LaPb2TaO6 [P4/mmm] was studied in r²SCAN, where its computed band-gap energy equals 0.38 eV.
Mg2Zn2Se3Te [Cm] was studied in HSE06@PBE, where its computed minimum vertical band gap equals 2.240 eV.